Computed values

Within PBE0-1/3, double perovskite HoBa2SbO6 (-1.5% biaxial strain parallel to (001)) (remark: not the ground state) is found to have a magnetic moment of 0.40 μB per atom.

Mn7Pd [Fm-3m] was studied in HISS, where its magnetic moment equals 3.94 μB per atom.

Within GGA-PBEsol, RuMnHf2 [Fm-3m] is found to have a magnetic moment of 0.10 μB per atom.

Within GGA-PBEsol, OsMn2Si [Pmmm] (in the unit cell of Mn2FeSi) is found to have a magnetic moment of 0.53 μB per atom.